Calculated properties

Within B2GP-PLYP-D3(BJ)//ωB97X-D3(BJ), the gas-phase dissociative ionization e⁻ + V(OMe)2 → V(OMe)⁺ + OCH3 + 2 e⁻ (remark: not checked against measurements) is found to have a reaction threshold energy from thermochemistry at 0 K of 11.29 eV.
Within HSE06-D3(BJ)//r2SCAN+rVV10, the ligand transfer F* + BBr3 → Br* + BFBr2, which hands Br to a top Al atom (originally bonded to 5 F) on fivefold-coordinated site on the α-AlF3 (01-12) surface (periodic surface cell, 1.92 nm² in area) (remark: r2SCAN+rVV10 missed its lab check on barriers; a lower path may exist; the ligand ends on another atom) is found to have an overall barrier height with desorption, max(Ej − Ei) for state j after state i of 0.96 eV.
near-interface H interstitial in HfO2/Si(001) (6.9 Å into the amorphous HfO2 from interface 2, the lower (001) face of Si against HfO2, bonded to 1 O at charge +1, bonded to 2 Hf at charge -1, Fermi level at the VBM of Si, against H2 molecules) was studied in hybrid DFT (HSE06) (remark: one site in one model; not checked against measurements), where its formation energy for a defect charge of +1 equals -0.54 eV and its formation energy for a defect charge of -1 equals 1.96 eV.
Within spin-polarized r2SCAN+rVV10 on geometries relaxed without spin, the short-circuited Pd(111)/Pca2_1-Hf0.5Zr0.5O2(001)/Pd(111) heterostructure (8-cation-plane slab with ordered cations, fcc Pd epitaxially strained to the slab, atomically abrupt contacts, no domain walls, zero of polarization at cubic fluorite) (remark: the same calculation in r2SCAN+rVV10 missed its lab check; the electrode is strained by up to 5.4%; includes any change in the interface's bonding) is found to have an electron barrier change ΔΦn upon polarization switching (away from the electrode minus toward it) of -0.34 eV.
Within rev-vdW-DF2, an α-In2Se3-type In2S3 bilayer with AbBcA BaCcB stacking and the fourfold-coordinated cations of both layers away from the interface (sites labeled bottom to top, uppercase for anions, external vertical field D/ε0, upward taken as positive, frozen geometry, potential in the vacuum above minus that below, external linear potential removed) (remark: not checked against measurements) is found to have a ΔV at D/ε0 = 2 V/nm of 3201.6 mV.
Within ωB97M-V//ωB97X-D3(BJ), gaseous NbF (name: niobium monofluoride) (remark: not checked against measurements) is found to have a vertical ionisation energy (VIE) of 7.25 eV, an adiabatic IE of 7.20 eV and a vertical EA of 0.90 eV.
Within DFT (r2SCAN), a Si dangling bond (backed by two C and one N) near the interface of nitrided SiO2 on 4H-SiC(11-20) (0.6 Å into the 4H-SiC from interface 1, total charge 0, reaction: Si• + H2 → Si-H + H) (remark: one path at one site in one model; the same calculation in HSE06 missed its lab check) is found to have an initial-state energy relative to the isolated neutral dangling bond and gas-phase H2 of 0.15 eV, an energy change from the isolated neutral dangling bond and gaseous H2 to the final state of 0.70 eV and a reaction energy at infinite separation of reactants and products of 0.70 eV.
A freestanding 1.05-nm-thick (110)-oriented thin film of Ru-Al compound RuAl in Pm-3m, No. 221 (5 atomic planes, ordered array of 7.9 O adatoms per nm² on the upper surface, at 300 K, current flow in the [001] direction) was studied in RPBE on rescaled r2SCAN geometries (remark: not checked against measurements; functionals differ widely on its moments), where its conductance per unit width in the ballistic limit (Fermi energy shifted by -0.2 eV) equals 17.6 G₀/nm, its conductance per unit width in the ballistic limit (Fermi energy shifted by -0.1 eV) equals 17.1 G₀/nm, its conductance per unit width in the ballistic limit (Fermi energy shifted by +0.1 eV) equals 14.2 G₀/nm and its conductance per unit width in the ballistic limit (Fermi energy shifted by +0.2 eV) equals 12.6 G₀/nm.
The reaction MoO2Cl2 → MoO2Cl* + Cl* at a full inhibitor layer of butylamine (bound by BuNH2 → C4H10N* + ½ H2; 5.6 per nm²) on bare (100) face of TiN (1.78 nm² of surface per supercell) was studied in rev-vdW-DF2//r2SCAN+rVV10 (remark: not checked against measurements; the inhibitors move aside, over an unknown barrier), where its reaction energy from the separated reactants to the adsorbed products equals -3.16 eV.
Within DFT (r2SCAN), Al on the Ti site at the (113) twin boundary in C54 TiSi2 (most stable site, one solute atom per 0.72 nm², with a the shortest axis and c the longest) is found to have a minimum Al-Si distance from the solute of 2.52 Å, a minimum Al-Ti distance from the solute of 3.12 Å, a net Bader charge of the Al solute of 1.73 e and a Voronoi atomic volume of segregated Al of 16.0 Å3.
Within rev-vdW-DF2//r2SCAN+rVV10, bis(ethylbenzene)molybdenum adsorbed on methylated a-SiO2 slab modeling SiOCH, bearing 2.8 Si-CH3 groups and 1.4 OH groups per nm² (1.45 nm² of surface per supercell) (remark: not checked against measurements; one patch of a glass that a learned potential made; the slab may have a lower form) is found to have a non-dissociative adsorption energy (negative if bound) of -0.80 eV.
A surface Ga atom (bonded to 3 N, and to O of the adsorbate; 0.1 Å below the adsorbate-free surface's top heavy atom) beside reacted acetic acid (split into C2H3O2 (on Ga) and H (on N)) on bare (10-10) face of GaN (coverage 1.01 × 10¹⁴ cm⁻²) was studied in HSE06 ΔSCF on r2SCAN+rVV10 geometries (remark: its lab check passed, but had no case like this; other products may be lower), where its Ga 2p3/2 BE shift from the substrate signal equals 0.89 eV.
Within RPBE, Pt_n (n = 6) on O-precovered Ru(0001) (¼ ML O in hcp hollows, 2×2 periodicity) (unreacted on the surface) (remark: the same calculation in r2SCAN+rVV10 missed its lab check; a larger cell may hold a lower, longer shape; rests on an intact structure that is metastable against reacting with the surface) is found to have an energy of the heaped or upright form less the flat-lying form of 0.13 eV.
Within transition-state theory on r2SCAN+rVV10, RuO4 adsorbed on a full inhibitor layer of 1,2,4-triazole (bound by triazole → C2H2N3* + ½ H2; 5.4 per nm²), less one molecule per cell, on bare Cu(111) (1.48 nm² cell) (remark: not checked against measurements; the inhibitors move aside, over an unknown barrier; with estimated vibrations) is found to have an Arrhenius activation energy Ea,des for desorption of the intact molecule, T = 250 °C of 3.44 eV, a log10 of the frequency factor for molecular desorption in s⁻¹ at 250 °C of 17.0, a log10 of the first-order rate constant for molecular desorption in s⁻¹ at 150 °C of -24.0, a log10 of the first-order rate constant for molecular desorption in s⁻¹ at 250 °C of -16.1 and a log10 of the first-order rate constant for molecular desorption in s⁻¹ at 350 °C of -10.8.
Within B2GP-PLYP-D3(BJ)//ωB97X-D3(BJ), the gas-phase dissociative electron attachment e⁻ + GeMe3(SiH3) → GeMe3 + SiH3⁻ (remark: not checked against measurements) is found to have a reaction threshold energy from thermochemistry at 0 K of 1.91 eV.
Within RPBE on r2SCAN+rVV10 geometries, single Cu atom on freestanding monolayer 1H-WS2 with one W and three adjacent S atoms removed from the upper face (remark: not checked against measurements; leaving the opening costs more) is found to have an energy barrier for penetration through the sheet from above, measured from the landing site of 0.01 eV and a bottom-to-top penetration barrier (Eb) from the as-landed adsorbed state of 0.00 eV.
Within harmonic transition-state theory on RPBE//rev-vdW-DF2, the reaction Al(CH3)3Cl* + Cu* → Al(CH3)2Cl* + Cu(CH3)* on Al-terminated θ-CuAl2(001) (remark: the surface itself rearranges; the saddle is only one stage's, and another may be higher; DFT didn't follow the whole path) is found to have a 200 °C forward rate constant per site at unit coverages, log10(k/s⁻¹) of 10.4, a 300 °C forward rate constant per site at unit coverages, log10(k/s⁻¹) of 10.9 and a 400 °C forward rate constant per site at unit coverages, log10(k/s⁻¹) of 11.3.
The perfect 60° dislocation in GaAs in F-43m (Burgers vector 1/2⟨110⟩, line along ⟨110⟩, glide plane (111), core structure: Ga core: glide set, with a 5/7 ring and a single period; As core: glide set, with a 5/7 ring and its core atoms paired along the line, dipole array with cores 20 Å apart) was studied in DFT (r2SCAN) (remark: this method missed its lab check), where its ΔE_core per unit dislocation length, referenced to the structure most stable in r2SCAN, averaged over the As-core and Ga-core dislocations equals 0.024 eV/Å.
The recoil ejection of SiH2 from the surface of Si(111), with one H on each top Si atom, then modified (added H: 10.4 per nm²) (recoil group: whole SiH2, direction: outward normal, Si-Si bonds to surface: 2, depth of group's Si below highest atom: 1.48 Å, cell: 1.15 nm², temperature: 0 K) was studied in HSE06 on r2SCAN geometries (remark: the same calculation in r2SCAN missed its lab check on differences between elements' cohesive energies), where its E_removal (neutral SiH2 to infinite separation, unrelaxed) equals 5.37 eV.
an added Ir atom in a-W2C (initially placed in the largest voids and relaxed, averaged over sites) was studied in DFT (r2SCAN) (remark: this method missed its lab check; a learned potential made the glass; the glass settled further at some sites; other atoms move most in some hops; single hops understate the barrier to diffusion), where its lowest barrier for a single hop equals 1.95 eV and its saddle-point solution energy of the lowest-barrier hop vs. bulk Ir equals 2.45 eV.
Within ωB97M-V/SMD//B3LYP-D4, Ge–Si bond cleavage in GeH2(SiH3)-SiH3 (a cluster model of SiGe) by NH3 in aqueous solution (1 M etchant, +3 explicit H2O, direct reaction, no adduct formed) (remark: this method missed its lab check; ωB97M-V's barriers for Ge and SiGe are far above those from measured etch rates) is found to have a largest free energy barrier at 25 °C measured from the reactants or any preceding minimum of 176.1 kJ mol⁻¹, a log10(k_Eyring/s⁻¹) per bond at 25 °C with 1 mol/L etchant of -18.1 and a log_10 of the per-bond second-order Eyring rate constant (M⁻¹ s⁻¹) at 25 °C in the dilute limit of -18.1.
Within RPBE-D3//r2SCAN+rVV10, SiCl4 adsorbed on bare bixbyite In2O3(111) (coverage 0.56 per nm², reacted: split into SiCl3 (on O) and Cl (on In), 1 Si-Cl bond opened) (remark: not checked against measurements; other products may be lower) is found to have an energy change on reactive adsorption of the gas-phase molecule (negative if exothermic) of -2.66 eV.
Within DFT (r2SCAN), C_i in rhombohedral BaTiO3 in R3m, No. 160 is found to have a Bader charge of the C atom in charge state +4 of 2.27 e, a Bader charge of the C atom in charge state +2 of 1.33 e, a Bader charge of the C atom in charge state -1 of -0.13 e and a Bader charge of the C atom in charge state -2 of -0.34 e.
Within harmonic transition-state theory on optB88-vdW//rev-vdW-DF2, CCHCHCHCC(a) → CCHCHCHC(a) + C(a), Al3Sc(111), Al/Sc termination (remark: the same calculation in rev-vdW-DF2 missed its lab check on barriers; an adsorbed atom has sunk below the surface) is found to have a base-10 logarithm of the per-site reverse rate constant in s⁻¹ at 300 °C and unit coverages of 2.9.
Within dielectric-dependent range-separated hybrid r2SCAN, Se_In in free-standing monolayer InSe (remark: such values missed their lab check) is found to have a (+/0) charge transition level above the VBM of 0.98 eV, a (+/0) charge transition level below the CBM of 2.20 eV, a defect level ε(+1/0) with respect to the vacuum level of -5.97 eV, a (0/-) charge transition level above the VBM of 1.58 eV, a (0/-) charge transition level below the CBM of 1.60 eV and a defect level ε(0/-1) with respect to the vacuum level of -5.37 eV.
Within transition-state theory on HSE06-D3(BJ)//r2SCAN+rVV10 (no better than guessing on published processes), the initial uptake of tetrakis(dimethylamido)molybdenum with no inhibitor on wurtzite CoO(0001) with 5.7 bridging OH per nm² (a model of cobalt's native oxide) versus amorphous SiO2 with 4.1 OH per nm² (precursor partial pressure 10 Pa) (remark: r2SCAN+rVV10 missed its lab check on sticking probabilities; first steps on ideal surfaces, not a film's selectivity; one patch of a glass that a learned potential made; the slab has a lower form; this approach missed its lab check on selectivity; uptake on SiO2 may be too high) is found to have a decimal log of the ratio of uptake rates on oxidized Co and on SiO2 at 150 °C of 0.0, a decimal log of the ratio of uptake rates on oxidized Co and on SiO2 at 250 °C of 0.0 and a decimal log of the ratio of uptake rates on oxidized Co and on SiO2 at 350 °C of 0.0.
Within B2GP-PLYP-D3(BJ)//ωB97X-D3(BJ), the process ZrFCl(g) + e⁻ → ZrF(g) + Cl⁺(g) + 2e⁻ (remark: not checked against measurements; a ground state's spin is unsure; spin-contaminated) is found to have a reaction threshold energy from thermochemistry at 0 K of 18.09 eV.
Within LAK, La2B3Cl in P-6m2 (r2SCAN structure) is found to have a ballistic-limit conductance per cross-sectional area, current crossing the (0001) plane of 0.195 ×10¹⁵ S/m², a ballistic-limit conductance per cross-sectional area, current crossing the (10-10) plane of 0.162 ×10¹⁵ S/m², a ballistic-limit conductance per cross-sectional area, current crossing the (11-20) plane of 0.162 ×10¹⁵ S/m² and a ballistic-limit conductance per cross-sectional area, current crossing the (10-11) plane of 0.185 ×10¹⁵ S/m².
Within hybrid DFT (HSE06), V_Zr in ZrSiO4 in I41/amd, No. 141 (charge -3, spin 1/2, about Cs symmetry, nucleus: Si with 4 O at 1.58 to 1.66 Å, 3.24 Å from the atom with the most spin) (remark: this charge is never the stable one; the state is in doubt; the isotropic part lacks core polarization) is found to have a Fermi-contact hyperfine coupling a for silicon-29 of 0.65 MHz and an axial component b of the ²⁹Si hyperfine tensor (A∥ = a + 2b) of -0.35 MHz.
Cl_C in 4H-SiC in P63mc, No. 186 (4H polytype, charge -1, on the C site with 4 Si at 1.88 to 1.90 Å, atom: Cl with 4 Si at 2.19 to 2.65 Å, part of the defect) was studied in r2SCAN ΔSCF (remark: such values missed their lab check, which had only other elements), where its Cl 2p core-level binding energy shift relative to substitutional Cl on the C site in charge state +3 equals -2.43 eV, its initial-state component of the Cl 2p XPS chemical shift, referenced to chlorine substituting for carbon in the +3 charge state equals -2.54 eV and its final-state contribution to the Cl 2p core-level shift relative to Cl on the C site in charge state +3 equals 0.11 eV.
Within LAK ΔSCF on r2SCAN geometries, a Zn atom (neighbours O at 1.97, 1.99, 2.17 and 2.24 Å; H at 1.68 Å; nearest metal Zn at 2.83 Å; 1.68 Å from the defect) at interstitial H (charge -1; as H on metal; nearest metals Zn at 1.7 Å, In at 1.8 Å, Zn at 2.7 Å, Zn at 2.8 Å and Zn at 2.8 Å) in amorphous InZnO_x (In/Zn = 1/1) (remark: not checked against measurements; a learned potential made the glass; usually not the lowest form at this charge; without the cell's charged background, about 0.2 eV higher per unit of positive charge) is found to have a Zn 2p XPS binding energy shift vs. the mean over Zn atoms in the defect-free film of 0.08 eV.
the gas-phase dissociative ionization e⁻ + W(CO)4(OH2) → W(CO)3(OH2) + CO⁺ + 2 e⁻ was studied in ωB97M-V//ωB97X-D3(BJ) (remark: not checked against measurements), where its reaction threshold energy from thermochemistry at 0 K equals 15.99 eV.